Simulation summary

| formula | symmetry | system | functional | remark | result |
|---|---|---|---|---|---|
| WS2 | - | 2D sheet, +1.2% in-plane biaxial strain | PBE | - | electron affinity 3.89 eV |
| BiSbSeTe2 | Cm | - | PET-MAD-S 1.6 (machine-learned potential) | - | formation energy -0.27 eV/atom |
| GeSi13 | R3m | Ga atom occupying a Si lattice site (site 5 of 13), doped with 7.69% gallium | PBE | - | lattice constant a 3.880 Å; lattice constant c 67.34 Å; mean distance from the doped site to its 4 nearest neighbours 2.453 Å; change in volume per atom 1.292 % |
| TaP4 | P4/mmm | - | AM05 | - | formation energy -0.28 eV/atom |
| (110)-oriented ScTaGe4 surface | F222 | 8.9 Å slab | RPBE | doubtful: it includes the strain energy of another functional's geometry | surface energy 1.36 J/m2 |
| GaAlN2 | Cm | C substituting for N (site 2 of 6), 1 in 12 | PBEsol | - | substitution energy 4.14 eV |
| GaAl2 | I4/mmm | (001) surface, 5.9 Å film | PET-OMat-S (machine-learned potential) | - | surface energy 0.84 J/m2 |
| ordered Mg0.75Zn0.25O | Pm-3m | Ga atom occupying a Zn lattice site, 1/4 substitution | PET-OMat-S+D3(BJ) (machine-learned potential) | - | substitution energy 1.18 eV |
| Au2Cu2In3Sn | P3m1 | Ni atom occupying an Au lattice site (next to 2 Cu, 3 In and 3 Sn), doped with 25% nickel | PBEsol | - | density of states within about 0.4 eV of the Fermi level 0.402 states/eV per atom |
| 1T-HfS2 | P-3m1 | 2D sheet, layer count 2 | optB86b-vdW | - | ionization potential 6.46 eV |
| IrO2 | Pa-3 | Cr atom occupying an Ir lattice site, 1/8 substitution | PBEsol | - | density of states within about 0.4 eV of the Fermi level 0.536 states/eV per atom; spin polarisation near the Fermi level 9.20 %; net spin moment of the cell 0.400 μB; largest spin moment on one atom 1.699 μB |
| (100)-oriented CaAg surface | Cmcm | 8.2 Å slab | WC | doubtful: it includes the strain energy of another functional's geometry | surface energy 0.74 J/m2 |
| Ta2SnSe6 | C2/m | sheet, 2 layers | PBE+D3(BJ) | - | density of states within about 0.2 eV of the Fermi level 0.320 states/eV per atom |
| In4Ga3As4Sb3 | P1 | neutral Sb vacancy (next to 4 In), 28-atom cell, from the pure elements | PBEsol | - | formation energy 1.82 eV |
| Co2Al | P-3m1 | (11-20) surface, 7.9 Å film | PBEsol | - | work function 4.93 eV |
| CuO | P42/mmc | N atom occupying an O lattice site, doped with 12.5% nitrogen | PBE | - | lattice constant a 2.946 Å; lattice constant c 5.140 Å; mean distance from the doped site to its 4 nearest neighbours 1.927 Å; change in volume per atom -0.796 % |